Computed values

When fluorine replacing nitrogen in h-BN (P6₃/mmc) is calculated with r²SCAN+rVV10 with HSE06 band edges (remark: an unsure finite-size correction; the host's gap may be too narrow), the (+2/0) CTL above the VBM is 1.65 eV and the (+2/0) CTL below the CBM is 3.86 eV.

We ran rev-vdW-DF2 on the loss of one H atom from adsorbed Ti(NH)I₂ to the N/Ti-terminated TiN(100) surface, leaving TiNI₂* and H* (remark: this method puts whole depositions too far uphill) and found that its surface reaction energy ΔE, each adsorbate in its own cell is 0.75 eV.

We ran DFT-r2SCAN on an ordered alloy with Ge substituting for 1 of 32 Si atoms in Si (Fd-3m) (charge-neutral Si₃₁Ge cell with I-43m symmetry, sheared on the (111) plane in the [11-2] direction, remaining stresses relaxed to zero) and found that its separation of the silicon–germanium neighbours most extended by the load when sheared to 0% strain is 2.393 Å, its separation of the silicon–germanium neighbours most extended by the load when sheared to 1.4% strain is 2.397 Å, its separation of the silicon–germanium neighbours most extended by the load when sheared to 3.5% strain is 2.402 Å, its separation of the silicon–germanium neighbours most extended by the load when sheared to 7% strain is 2.410 Å, its separation of the silicon–germanium neighbours most extended by the load when sheared to 10.5% strain is 2.418 Å and its separation of the silicon–germanium neighbours most extended by the load when sheared to 14% strain is 2.426 Å.

We ran rev-vdW-DF2 on an ordered monolayer of the carboxylic acid C9H18O2 (R-COOH → RCOO* + H*, R = octyl, H* on a surface anion) on pristine (-111) facet of monoclinic-phase ZrO₂ (surface density 2.25 molecules per nm², 1 in each cell) (remark: this kind of calculation missed its lab check; such changes were mostly too negative) and found that its surface-dipole contribution to the work function change on coating (vacuum-level step, no band bending) is -1.15 eV.

When the process LuCl(g) + e⁻ → Lu⁺(g) + Cl(g) + 2e⁻ is calculated with PBE0-D3(BJ)//ωB97X-D3(BJ) (remark: not checked against measurements), the thermochemical threshold at 0 K is 11.07 eV.

When the reaction Ru(tmm)(CO)3* + O* → Ru(CH2C(CH)CH2)(CO)3* + OH* on Ru(10-15) (tmm: trimethylenemethane) is calculated with rev-vdW-DF2 (remark: this method puts whole depositions too far uphill), the surface reaction energy ΔE, each adsorbate in its own cell is -0.26 eV.

When an O atom (bonded to 1 In and 2 Zn; 3.91 Å from the defect) at interstitial H (charge -1; as H on metal; nearest metals In at 1.8 Å, Ga at 1.9 Å, In at 2.8 Å, In at 3.0 Å and In at 3.2 Å) in amorphous In-Ga-Zn-O (In:Ga:Zn = 3:1:1) is calculated with DFT-r2SCAN (remark: not checked against measurements; a learned potential made the glass; usually not the lowest form at this charge; without the cell's charged background, about 0.2 eV higher per unit of positive charge; with the core hole its sign may differ), the initial-state contribution to the O 1s binding energy shift from the average over O atoms in the defect-free film is -0.13 eV and the defect-induced initial-state shift in the O 1s binding energy of the same atom is -0.09 eV.

We ran r²SCAN+rVV10 on BuOH adsorbed on Co(0001), with a full layer of H in fcc hollows (molecularly adsorbed at 1.19 per nm²) and found that its E_def(surface) is 0.01 eV, its adsorbate distortion energy is 0.02 eV, its adsorbate-slab interaction energy, excluding deformation energies is -0.53 eV and its nonlocal vdW term of the adsorption energy is -0.37 eV.

When an O atom (bonded to 1 In and 4 Zn; 3.61 Å from the defect) at an O vacancy (charge 0; the missing O was bonded to 1 In and 3 Zn; nearest metals Zn at 1.8 Å, Zn at 1.8 Å, Zn at 1.8 Å, In at 2.2 Å and Zn at 3.1 Å) in amorphous indium zinc oxide with an atomic In:Zn ratio of 1:3 is calculated with HSE06 on r²SCAN geometries (remark: such values missed their lab check; a learned potential made the glass; includes a lasting rearrangement of the glass), the C_Q(¹⁷O) is 2.39 MHz.

When the reaction Mo(CH3)Cp2Cl* + H* → MoCp2Cl* + CH4* on Mo(110) is calculated with harmonic transition-state theory on r²SCAN+rVV10//rev-vdW-DF2 (remark: the same calculation in rev-vdW-DF2 missed its lab check on barriers; the barrier may be far too high, as the path may not begin at the reactant's lowest pose), the base-10 logarithm of the per-site forward rate constant in s⁻¹ at 200 °C and unit coverages is -12.9, the base-10 logarithm of the per-site forward rate constant in s⁻¹ at 300 °C and unit coverages is -8.4, the base-10 logarithm of the per-site forward rate constant in s⁻¹ at 400 °C and unit coverages is -5.2 and the log10 kb (s⁻¹ per site, unit coverages) at 300 °C is -5.0.

We ran ωB97M-V/SMD//B3LYP-D4 on the aqueous cleavage of the Si-O bond of Si(OH)3-OH by water (helped by H3PO4) (3 extra explicit H2O, [etchant] = 1 M, associative pathway) (remark: this method missed its lab check) and found that its overall free-energy barrier ΔG‡ (25 °C, largest climb from the reactants or any earlier minimum) is 78.7 kJ mol⁻¹, its per-bond log10 TST rate (rate in s⁻¹) for 1 M etchant at T = 25 °C is -1.0 and its log10 k_Eyring (second order, per bond, k in L mol⁻¹ s⁻¹, dilute limit, 25 °C) is -1.0.

We ran r²SCAN+rVV10 on a pseudomorphic Al film on Au(110) (3 ML) and found that its work function is 4.19 eV, its minimum first-layer–substrate Au distance is 2.62 Å, its Bader partial charge per atom in the first layer is 1.33 e and its abs(μ_spin) per atom (Hirshfeld, top layer) is 0.00 Bohr magnetons.